[r2SCAN] SnPb7S8 in Fm-3m: energy of formation = -0.64 eV per atom
[PET-OMat-S (machine-learned potential)] Nb3Cu in P4/nmm: energy of formation = 0.04 eV per atom
[WC] FeMnSi4 in P4/mmm (remark: doubtful: it includes the strain energy of another functional's geometry): energy of formation = -0.42 eV per atom
[LDA] CuPt5 in P-62m (remark: doubtful: it includes the strain energy of another functional's geometry): energy of formation = 0.02 eV per atom
[r2SCAN] PtZrSe2Te2 in P-3m1 (remark: doubtful: it includes the strain energy of another functional's geometry): energy of formation = -0.73 eV per atom
[PBEsol] Ti2Co3Si in P-3m1: energy of formation = -0.60 eV per atom
[SevenNet-l3i5 (machine-learned potential)] Sc2Cu2YTe2O4 in I4/mmm (remark: doubtful: it includes the strain energy of another functional's geometry): energy of formation = -2.18 eV per atom
[rVV10] C6F4BrNO in P21: energy of formation = -0.51 eV per atom
[r2SCAN] NiPt4Co2Fe in P2/m (remark: doubtful: it includes the strain energy of another functional's geometry): energy of formation = -0.19 eV per atom
[PET-MAD-S 1.6 (machine-learned potential)] Sn7Ge6Si in R3m: energy of formation = 0.06 eV per atom
[PBEsol] GeBi2Se4 in R-3m: energy of formation = -0.10 eV per atom
[optB88-vdW] AuGeSb in F-43m: energy of formation = 0.16 eV per atom
[TPSS] Ta2Mg2O7 in C2/m (remark: doubtful: it includes the strain energy of another functional's geometry): energy of formation = -2.80 eV per atom
[r2SCAN] PdPtLa2 in Pmc21: energy of formation = -1.09 eV per atom
[LDA] Hg2Cd2Se3Te in P3m1 (remark: doubtful: it includes the strain energy of another functional's geometry): energy of formation = -0.30 eV per atom
[PBEsol] Ag3Ca2BaO6 in C2/m: energy of formation = -1.51 eV per atom